{"compound": "La on Ta's site in a stack of amorphous Ta2O5 between TiN(001) electrodes with 5.2 more O per nm²", "system": "amorphous Ta2O5 region, 10.3 Å away from the last atomic plane of the electrode at interface 1, bonded to 7×O, 8.6×10¹³ cm⁻²", "method": "LAK", "remark": "one site in one model", "charge state of the defect when the electrode sets the Fermi level [e]": -2, "number of electrons transferred from the defect to the electrode (Bader)": -0.57, "net atomic charge of La from Bader analysis [e]": 2.24}
{"compound": "H interstitial in a monoclinic HfO2(010) stack sandwiched between TiN(001) electrodes, with 7.5 more O atoms per nm²", "system": "monoclinic HfO2 side of interface 1, 8.4 Å from the outer electrode plane, sheet density 9.4×10¹³ cm⁻²", "method": "HSE", "remark": "one site in one model", "charge state of the defect when the electrode sets the Fermi level [e]": 1, "number of electrons transferred from the defect to the electrode (Bader)": 0.40, "nearest-neighbor distance of the H atom, to O [Å]": 0.980, "net atomic charge of H from Bader analysis [e]": 0.60}
{"compound": "N substituting for O in a stack of amorphous HfO2 sandwiched between W(110) electrodes, with 6.2 nm⁻² of excess O", "system": "amorphous HfO2 region, 9.4 Å away from the last atomic plane of the electrode at interface 1, bonded to 4×Hf, 8.8×10¹³ cm⁻²", "method": "r²SCAN", "remark": "one site in one model", "charge state of the defect when the electrode sets the Fermi level [e]": -1, "number of electrons transferred from the defect to the electrode (Bader)": -0.37, "net atomic charge of N from Bader analysis [e]": -1.76, "nearest-neighbor distance of the N atom, to Hf [Å]": 2.04}
{"compound": "La replacing Al in the W(110) / a-Al2O3 / W(110) stack with 6.2 O atoms per nm² in excess", "system": "amorphous Al2O3 region, 9.5 Å away from the last atomic plane of the electrode at interface 1, bonded to 5×O, 8.8×10¹³ cm⁻²", "method": "HSE", "remark": "one site in one model", "charge state of the defect when the electrode sets the Fermi level [e]": 0.00, "nearest-neighbor distance of the La atom, to O [Å]": 2.21}
{"compound": "platinum-electrode stack, Pt(111)/a-SiO2/Pt(111), with one oxygen vacancy", "system": "amorphous SiO2 region, 5.8 Å away from the last atomic plane of the electrode at interface 1, bonded to 2×Si, 9.9×10¹³ cm⁻²", "method": "HSE", "remark": "one site in one model; run without spin", "charge state of the defect when the electrode sets the Fermi level [e]": 0.00, "number of electrons transferred from the defect to the electrode (Bader)": 0.00, "minimum Si-Si distance across the vacant site [Å]": 2.46}
{"compound": "an O vacancy in a stack of monoclinic HfO2(010) between Mo(110) electrodes with 5.6 more O per nm²", "system": "4.7 Å from the electrode's outer plane at interface 2, in the monoclinic HfO2, at a site bonded to 3 Hf, 9.4×10¹³ per cm²", "method": "HSE", "remark": "one site in one model", "charge state of the defect when the electrode sets the Fermi level [e]": 1, "number of electrons transferred from the defect to the electrode (Bader)": 0.40, "minimum Hf-Hf distance across the vacant site [Å]": 3.42}
{"compound": "V_O in the a-SiO2/Mo(110) stack (two Mo(110) electrodes, O excess of 1.8 nm⁻²)", "system": "amorphous SiO2 region, 9.2 Å away from the last atomic plane of the electrode at interface 1, bonded to 2×Si, 8.9×10¹³ cm⁻²", "method": "r²SCAN", "remark": "one site in one model", "charge state of the defect when the electrode sets the Fermi level [e]": 0.00, "number of electrons transferred from the defect to the electrode (Bader)": -0.01, "minimum Si-Si distance across the vacant site [Å]": 2.69}
{"compound": "N_O point defect in a-Al2O3 sandwiched by Ru(0001) contacts", "system": "amorphous Al2O3 region, 8.4 Å away from the last atomic plane of the electrode at interface 1, bonded to 3×Al, 10.5×10¹³ cm⁻²", "method": "r²SCAN", "remark": "one site in one model", "charge state of the defect when the electrode sets the Fermi level [e]": -1, "number of electrons transferred from the defect to the electrode (Bader)": -0.45, "net atomic charge of N from Bader analysis [e]": -2.45, "nearest-neighbor distance of the N atom, to Al [Å]": 1.83}
{"compound": "interstitial H in a stack of orthorhombic Hf0.5Zr0.5O2 between TiN(111) electrodes with 5.6 more O per nm²", "system": "5.6 Å from the electrode's outer plane at interface 1, in the orthorhombic Hf0.5Zr0.5O2, 6.3×10¹³ per cm²", "method": "r²SCAN", "remark": "one site in one model; the oxide holds a little charge at the Fermi level", "charge state of the defect when the electrode sets the Fermi level [e]": -1}
{"compound": "interstitial O in a stack of amorphous SiO2 between TaN(001) electrodes with 4.0 more O per nm²", "system": "8.3 Å from the electrode's outer plane at interface 1, in the amorphous SiO2, 8.0×10¹³ per cm²", "method": "LAK", "remark": "one site in one model; the defect moves or rebonds away from this site", "charge state of the defect when the electrode sets the Fermi level [e]": -2, "number of electrons transferred from the defect to the electrode (Bader)": -0.70, "net atomic charge of O from Bader analysis [e]": -1.69}
{"compound": "O vacancy in a stack of orthorhombic Hf0.5Zr0.5O2 between W(001) electrodes with 6.0 more O per nm²", "system": "in orthorhombic Hf0.5Zr0.5O2, 8.9 Å from the outermost electrode plane at interface 2, site coordinated by 2 Hf and 1 Zr, 7.5×10¹³ cm⁻²", "method": "LAK", "remark": "one site in one model; the charge is unsure", "charge state of the defect when the electrode sets the Fermi level [e]": 2}
{"compound": "N substituting for O in a stack of amorphous SiO2 sandwiched between Ru(0001) electrodes, with 1.1 nm⁻² of excess O", "system": "amorphous SiO2 region, 9.7 Å away from the last atomic plane of the electrode at interface 1, bonded to 2×Si, 10.5×10¹³ cm⁻²", "method": "LAK", "remark": "one site in one model", "charge state of the defect when the electrode sets the Fermi level [e]": -1, "number of electrons transferred from the defect to the electrode (Bader)": -0.62, "net atomic charge of N from Bader analysis [e]": -2.38}
{"compound": "platinum-electrode stack, Pt(111)/a-HfO2/Pt(111), with one oxygen vacancy", "system": "amorphous HfO2 region, 5.2 Å away from the last atomic plane of the electrode at interface 2, bonded to 4×Hf, 9.9×10¹³ cm⁻²", "method": "HSE", "remark": "one site in one model; run without spin", "charge state of the defect when the electrode sets the Fermi level [e]": 2, "number of electrons transferred from the defect to the electrode (Bader)": 0.90, "minimum Hf-Hf distance across the vacant site [Å]": 3.20}
{"compound": "H interstitial in an electrode/dielectric/electrode stack of (001)-oriented monoclinic HfO2 between TaC(001)", "system": "monoclinic HfO2 side of interface 1, 9.1 Å from the outer electrode plane, sheet density 7.5×10¹³ cm⁻²", "method": "r²SCAN", "remark": "one site in one model", "charge state of the defect when the electrode sets the Fermi level [e]": -1, "number of electrons transferred from the defect to the electrode (Bader)": -0.35, "net atomic charge of H from Bader analysis [e]": -0.53, "nearest-neighbor distance of the H atom, to Hf [Å]": 1.97}
{"compound": "oxygen vacancy in TaN(001)/a-HfO2/TaN(001) stack (+4.8 O/nm²)", "system": "amorphous HfO2 region, 5.7 Å away from the last atomic plane of the electrode at interface 1, bonded to 3×Hf, 8.0×10¹³ cm⁻²", "method": "HSE", "remark": "one site in one model; only metastable here", "charge state of the defect when the electrode sets the Fermi level [e]": 1, "number of electrons transferred from the defect to the electrode (Bader)": 0.52, "minimum Hf-Hf distance across the vacant site [Å]": 3.61}
{"compound": "N on O's site in a stack of monoclinic ZrO2(010) between TiN(001) electrodes with 5.5 more O per nm²", "system": "within the monoclinic ZrO2 layer, d = 7.3 Å from the electrode's outermost plane, interface 1, 3 Zr neighbours, 9.2×10¹³ cm^-2", "method": "LAK", "remark": "one site in one model", "charge state of the defect when the electrode sets the Fermi level [e]": -1, "number of electrons transferred from the defect to the electrode (Bader)": -0.36, "net atomic charge of N from Bader analysis [e]": -1.64}
{"compound": "O vacancy in an a-HfO2 stack contacted on both sides by Ti3AlC(001) electrodes", "system": "amorphous HfO2 region, 6.1 Å away from the last atomic plane of the electrode at interface 1, bonded to 3×Hf, 7.2×10¹³ cm⁻²", "method": "LAK", "remark": "one site in one model", "charge state of the defect when the electrode sets the Fermi level [e]": 0.00, "number of electrons transferred from the defect to the electrode (Bader)": 0.05}
{"compound": "ruthenium-electrode stack, Ru(0001)/a-HfO2/Ru(0001), with one oxygen vacancy", "system": "amorphous HfO2 region, 7.5 Å away from the last atomic plane of the electrode at interface 1, bonded to 3×Hf, 10.5×10¹³ cm⁻²", "method": "LAK", "remark": "one site in one model; the defect moves or rebonds away from this site", "charge state of the defect when the electrode sets the Fermi level [e]": 2, "number of electrons transferred from the defect to the electrode (Bader)": 0.82}
{"compound": "an O vacancy in a stack of amorphous HfO2 and amorphous SiO2 between TiN(001) electrodes with 1.7 more O per nm²", "system": "6.5 Å from the electrode's outer plane at interface 1 (with the amorphous HfO2), in the amorphous HfO2, at a site bonded to 3 Hf, 8.6×10¹³ per cm²", "method": "HSE", "remark": "one site in one model", "charge state of the defect when the electrode sets the Fermi level [e]": 0.00, "number of electrons transferred from the defect to the electrode (Bader)": 0.00, "minimum Hf-Hf distance across the vacant site [Å]": 3.27}
{"compound": "oxygen vacancy in TaN(001)/a-Al2O3/TaN(001) stack (+4.8 O/nm²)", "system": "amorphous Al2O3 region, 9.5 Å away from the last atomic plane of the electrode at interface 1, bonded to 2×Al, 8.0×10¹³ cm⁻²", "method": "HSE", "remark": "one site in one model", "charge state of the defect when the electrode sets the Fermi level [e]": 0.00, "minimum Al-Al distance across the vacant site [Å]": 2.69}
{"compound": "La replacing Al in the Mo(110) / a-Al2O3 / Mo(110) stack with 6.2 O atoms per nm² in excess", "system": "amorphous Al2O3 region, 9.1 Å away from the last atomic plane of the electrode at interface 2, bonded to 4×O, 8.9×10¹³ cm⁻²", "method": "HSE", "remark": "one site in one model; the defect moves or rebonds away from this site", "charge state of the defect when the electrode sets the Fermi level [e]": 0.00, "number of electrons transferred from the defect to the electrode (Bader)": 0.05, "nearest-neighbor distance of the La atom, to O [Å]": 2.3, "net atomic charge of La from Bader analysis [e]": 2.19}
{"compound": "F on O's site in a stack of amorphous SiO2 between W(110) electrodes with 1.8 more O per nm²", "system": "9.6 Å from the electrode's outer plane at interface 1, in the amorphous SiO2, at a site bonded to 2 Si, 8.8×10¹³ per cm²", "method": "LAK", "remark": "one site in one model; the defect moves or rebonds away from this site", "charge state of the defect when the electrode sets the Fermi level [e]": 0.00, "number of electrons transferred from the defect to the electrode (Bader)": 0.00, "net atomic charge of F from Bader analysis [e]": -0.88}
{"compound": "H_i in an Pt(111)/a-ZrO2/Pt(111) stack", "system": "interface 2, 7.8 Å from the electrode's outermost plane, within the amorphous ZrO2, 9.9×10¹³ per cm²", "method": "HSE", "remark": "one site in one model; run without spin", "charge state of the defect when the electrode sets the Fermi level [e]": 1, "number of electrons transferred from the defect to the electrode (Bader)": 0.42, "nearest-neighbor distance of the H atom, to O [Å]": 0.970, "net atomic charge of H from Bader analysis [e]": 0.61}